First-principles data

Formula & Space group & Case & Method & Remark & Result \\
\hline
NaCl-type rubidium hydride & - & holes & HSE06 with spin–orbit coupling & - & thermoelectric power (TEP) at 300 K with doping of 1e+18 per cubic centimetre 632 μV/K; thermoelectric power (TEP) at 300 K with doping of 1e+19 per cubic centimetre 435 μV/K; thermoelectric power (TEP) at 300 K with doping of 1e+20 per cubic centimetre 242 μV/K; thermoelectric power (TEP) at 300 K with doping of 1e+21 per cubic centimetre 89 μV/K \\
BaPdS$_{2}$ & Cmcm & holes & HSE06 with spin–orbit coupling & - & thermoelectric power (TEP) at 300 K with doping of 1e+18 per cubic centimetre 649 μV/K; thermoelectric power (TEP) at 300 K with doping of 1e+19 per cubic centimetre 450 μV/K; thermoelectric power (TEP) at 300 K with doping of 1e+20 per cubic centimetre 255 μV/K; thermoelectric power (TEP) at 300 K with doping of 1e+21 per cubic centimetre 81 μV/K \\
BaMgPF & P4/nmm & holes & r2SCAN with spin–orbit coupling & - & thermoelectric power (TEP) at 300 K with doping of 1e+18 per cubic centimetre 642 μV/K; thermoelectric power (TEP) at 300 K with doping of 1e+19 per cubic centimetre 444 μV/K; thermoelectric power (TEP) at 300 K with doping of 1e+20 per cubic centimetre 253 μV/K; thermoelectric power (TEP) at 300 K with doping of 1e+21 per cubic centimetre 84 μV/K \\
Rb2LiDyBr6 & Fm-3m & electrons & HSE06 hybrid DFT & - & thermoelectric power (TEP) at 300 K with doping of 1e+18 per cubic centimetre -647 μV/K; thermoelectric power (TEP) at 300 K with doping of 1e+19 per cubic centimetre -449 μV/K; thermoelectric power (TEP) at 300 K with doping of 1e+20 per cubic centimetre -258 μV/K; thermoelectric power (TEP) at 300 K with doping of 1e+21 per cubic centimetre -108 μV/K \\
Sc$_{2}$Rh$_{5}$GeB$_{2}$ & P4/mbm & electrons & HSE06 with spin–orbit coupling & - & thermoelectric power (TEP) at 300 K with doping of 1e+18 per cubic centimetre -11 μV/K; thermoelectric power (TEP) at 300 K with doping of 1e+19 per cubic centimetre -11 μV/K; thermoelectric power (TEP) at 300 K with doping of 1e+20 per cubic centimetre -11 μV/K; thermoelectric power (TEP) at 300 K with doping of 1e+21 per cubic centimetre -9 μV/K \\
BaMgGe & P4/nmm & electrons & r2SCAN with spin–orbit coupling & The undoped crystal's own electrons and holes change the coefficient by 10 μV/K or more up to 10²⁰ per cm³ at 300 K, up to 10²⁰ at 600 K and up to 10²⁰ at 900 K, and the second set's often at heavier doping and lower temperature too. Those values, of which some even have their sign reversed, hang on the overlap, and on giving electrons and holes the same relaxation time. r2SCAN can close a real gap. HSE06 gives these bands no gap & thermoelectric power (TEP) at 300 K with doping of 1e+18 per cubic centimetre 14 μV/K; thermoelectric power (TEP) at 300 K with doping of 1e+19 per cubic centimetre 14 μV/K; thermoelectric power (TEP) at 300 K with doping of 1e+20 per cubic centimetre 11 μV/K; thermoelectric power (TEP) at 300 K with doping of 1e+21 per cubic centimetre -18 μV/K \\
BaPbSi$_{2}$O$_{6}$ & Cmcm & holes & r2SCAN with spin–orbit coupling & - & thermoelectric power (TEP) at 300 K with doping of 1e+18 per cubic centimetre 723 μV/K; thermoelectric power (TEP) at 300 K with doping of 1e+19 per cubic centimetre 525 μV/K; thermoelectric power (TEP) at 300 K with doping of 1e+20 per cubic centimetre 327 μV/K; thermoelectric power (TEP) at 300 K with doping of 1e+21 per cubic centimetre 138 μV/K \\
KAuSe & Cmcm & electrons & r2SCAN with spin–orbit coupling & - & thermoelectric power (TEP) at 300 K with doping of 1e+18 per cubic centimetre -463 μV/K; thermoelectric power (TEP) at 300 K with doping of 1e+19 per cubic centimetre -270 μV/K; thermoelectric power (TEP) at 300 K with doping of 1e+20 per cubic centimetre -109 μV/K; thermoelectric power (TEP) at 300 K with doping of 1e+21 per cubic centimetre -46 μV/K \\
Sr$_{3}$ZnPtO$_{6}$ & R$\bar{3}$c & electrons & HSE06 with spin–orbit coupling & - & thermoelectric power (TEP) at 300 K with doping of 1e+18 per cubic centimetre -642 μV/K; thermoelectric power (TEP) at 300 K with doping of 1e+19 per cubic centimetre -449 μV/K; thermoelectric power (TEP) at 300 K with doping of 1e+20 per cubic centimetre -287 μV/K; thermoelectric power (TEP) at 300 K with doping of 1e+21 per cubic centimetre -179 μV/K \\
zinc tungstate & C2/c & holes & HSE06 with spin–orbit coupling & - & thermoelectric power (TEP) at 300 K with doping of 1e+18 per cubic centimetre 630 μV/K; thermoelectric power (TEP) at 300 K with doping of 1e+19 per cubic centimetre 432 μV/K; thermoelectric power (TEP) at 300 K with doping of 1e+20 per cubic centimetre 241 μV/K; thermoelectric power (TEP) at 300 K with doping of 1e+21 per cubic centimetre 87 μV/K \\
YMoN$_{3}$ & Ama2 & electrons & HSE06 with spin–orbit coupling & - & thermoelectric power (TEP) at 300 K with doping of 1e+18 per cubic centimetre -538 μV/K; thermoelectric power (TEP) at 300 K with doping of 1e+19 per cubic centimetre -342 μV/K; thermoelectric power (TEP) at 300 K with doping of 1e+20 per cubic centimetre -155 μV/K; thermoelectric power (TEP) at 300 K with doping of 1e+21 per cubic centimetre -25 μV/K \\
defect chalcopyrite zinc gallium selenide & - & electrons & r2SCAN with spin–orbit coupling & - & thermoelectric power (TEP) at 300 K with doping of 1e+18 per cubic centimetre -269 μV/K; thermoelectric power (TEP) at 300 K with doping of 1e+19 per cubic centimetre -104 μV/K; thermoelectric power (TEP) at 300 K with doping of 1e+20 per cubic centimetre -32 μV/K \\